Calculated properties

With HISS, we obtain for interstitial H near the Al2O3/In0.5Ga0.5As(110) interface (0.2 Å into the amorphous Al2O3 from interface 2, the lower (110) face of In0.5Ga0.5As against Al2O3, bonded to 1 As at charge +1, bonded to 1 Al + 1 Ga at charge -1) (remark: one site in one model; a metastable level in HSE06; includes a wider rearrangement of the stack; the H stays a proton, with its electrons on the stack's own atoms; the same calculation in HSE06 missed its lab check) a 0/-1 CTL relative to the In0.5Ga0.5As VBM of 0.10 eV.